- MgCu4Sn in F-43m, -0.75% uniaxial strain along [110]: PET-OMAD-S (machine-learned potential) strain energy per atom 0.350 meV atom⁻¹, uniaxial stress (tension positive) -1.084 GPa
- ordered Ge0.375Si0.625 in Cmm2, -0.8% uniaxial strain along [010]: MACE-MPA-0 (machine-learned potential) strain energy per atom 0.517 meV atom⁻¹, uniaxial stress (tension positive) -0.965 GPa
- ordered HgS0.5Se0.5 in P3m1, -2.25% biaxial strain in the (0001) plane: Stillinger-Weber (force field) strain energy per atom 8.546 meV atom⁻¹, avg. in-plane stress (+ = tension) -2.327 GPa
- SiGe3O8 in Immm, +1.5% biaxial strain in the (001) plane: rigid-ion Morse (force field) strain energy per atom 8.215 meV atom⁻¹, avg. in-plane stress (+ = tension) 9.309 GPa